Calculated properties

Within PBE0-D3(BJ), the gas-phase reaction CH3CH2OH → C2H4 + H2O is found to have an abs(ν_imag) at the TS of 1952 1/cm, a C-H bond length in the transition state (breaking bond) of 1.436 angstrom, a C-O bond length in the transition state (breaking bond) of 1.833 angstrom and an O–H distance in the transition state, forming bond of 1.237 angstrom.
Within LAK with a full core hole on r²SCAN geometries, an O atom (neighbours Ga at 1.87 Å (which has 4 O), Zn at 1.88 Å (4 O), Ga at 2.07 Å (5 O), Zn at 2.20 Å (4 O)) in amorphous InGaZnO4 of low density (5.53 g/cm³) (defect-free, quenched sample 2, 1 eV broadening, energy scale calibrated to ZnO's measured peak) (remark: not checked against measurements; a learned potential made the glass) is found to have a X-ray absorption cross-section σ at O K-edge peak 1 of 2 of 1.24 Mb and a X-ray absorption cross-section σ at the 2nd of 2 O K-edge peaks of 0.54 Mb.
The Mo-N pair (Mo on Cu's site and interstitial N) in Cu (space group Fm-3m) (108-site supercell, 4.10 Å apart, sharing 1 host neighbour, N beside 6 Cu) was studied in r²SCAN, where its change in relaxation volume upon pair formation equals 0.0 Å3, its greatest distance moved by a host atom equals 0.17 angstrom, its partial charge on molybdenum from Bader analysis equals 0.55 e, its d_min(Mo-Cu) equals 2.53 angstrom, its displacement of Mo from the ideal lattice site equals 0.05 angstrom and its partial charge on nitrogen from Bader analysis equals -1.21 e.
Reacted MeSH (split into CH3S (on Mo) and H (on Mo)) on Mo(110) with one threefold-site O atom per two top-layer Mo atoms (2×1 periodicity) (adsorption density 0.89 nm⁻²) was studied in r²SCAN on r²SCAN+rVV10 geometries (remark: other products may be lower), where its work function after adsorption equals 4.53 eV.
Within HSE06 ΔSCF on r²SCAN+rVV10 geometries, an O atom (in C2H5O3Zn; bonded to 2 O) of the adsorbed product of the step O-ZnEt* + O3 → O-Zn(CH2CH2-OOOH)* (earlier: ZnEt2 binds at O-H and loses Et as C2H6) on hydroxylated wurtzite ZnO(0001), with 5.6 bridging OH per nm² (coverage 0.92 per nm²) (remark: its lab check passed, but had no case like this; the slab has an unscreened polarization field; the slab's own field lowers the top's lines by roughly 0.2 eV against the substrate's; the product may have lower forms; less sure, as electrons probably drifted into a level that the hole pulls down) is found to have an EB(O 1s) (adsorbate-free surface E_vac = 0, calibrated to one experimental line) of 538.26 eV and an O 1s relative binding energy (substrate line set to zero) of 5.15 eV.
an N dangling bond (backed by three Ga) near the interface of Al2O3 on Al0.25Ga0.75N(0001) (1.0 Å into the Al0.25Ga0.75N from interface 2, the N face, (000-1), of Al0.25Ga0.75N against Al2O3, total charge 0, reaction: N-H + H′2 → N-H′ + HH′) was studied in HISS (remark: one path at one site in one model; more than one step, with one saddle converged; not checked against measurements), where its forward activation energy equals 2.13 eV and its backward barrier equals 2.13 eV.
Within HSE, C_Si near the interface of SiO2 with the polar (0001) and (000-1) faces of 4H-SiC (in 4H-SiC, 1.4 Å from C-face SiO2/4H-SiC(000-1) interface 2, site coordinated by 4 C) (remark: one site in one model; one charge is only metastable; this method missed its lab check; includes rebonding) is found to have an optical transition level for charge -1 → 0 above EV of 4H-SiC of 1.35 eV, a relaxation energy after the vertical transition from charge -1 to 0 of 2.29 eV and a configuration-coordinate difference ΔQ between the 0 and -1 charge states of 7.2 amu^½ Å.
Within rev-vdW-DF2, the reaction Ru(acac)(CO)2* → Ru(acac)(CO)* + CO* on Ru(10-15) (acac: acetylacetonate) (remark: the barrier may be too low, as DFT didn't follow the whole path) is found to have a Ru-C bond length in the transition state (breaking bond) of 2.62 angstrom, an imaginary frequency of the transition state (magnitude, rigid slab) of 58 1/cm, a net charge on the adsorbate at the saddle point (Bader partitioning) of -1.39 e and an E_ZPE(TS) − E_ZPE(IS) of -0.05 eV.
Within HSE06 on r²SCAN geometries, the intrinsic stacking fault on (111) in gallium phosphide (space group F-43m) (2×10²⁰ h⁺/cm³ in the valence band) (remark: not checked against measurements) is found to have a fault energy per unit area of 37.0 mJ/m².
Within PBE0-D3(BJ)//ωB97X-D3(BJ), gaseous FeI(CO)3⁺ (quintet, cation of: tricarbonyliodoiron) (remark: a ground state's spin is unsure) is found to have an electronic energy of the S = 1 state relative to the S = 2 state of 0.20 eV.
The etch step F2(g) → F (on a further Si and a further Si) + F (on a further Si), with the surface's Si-Si parted (the first reaction of F2 near the Si-Si back bond of (*Si)SiF3; once the site has reacted with 2 F2; Ge in place of one of the site's Si neighbours) on Si(100)-(2×1) passivated with one F per dimer atom (two per dimer) (cell area 1.18 nm²) was studied in transition-state theory on r²SCAN+rVV10 (remark: this method missed its lab check on barriers; another bond may react more easily; the saddle may be that of another motion), where its log10 of the rate per vacant site in s⁻¹ for barrier crossing from the gas phase, 1 Torr and 25 °C equals 4.6, its log10 of the rate per vacant site in s⁻¹ for barrier crossing from the gas phase, 1 Torr and 250 °C equals 4.0 and its log10 of the rate per vacant site in s⁻¹ for barrier crossing from the gas phase, 1 Torr and 600 °C equals 3.8.
Within CCSD(T)//ωB97X-D3(BJ), the gas-phase ion-pair formation e⁻ + SiMe2(nBu) → SiMe(nBu)⁺ + CH3⁻ + e⁻ (remark: not checked against measurements) is found to have a reaction threshold energy from thermochemistry at 0 K of 9.86 eV.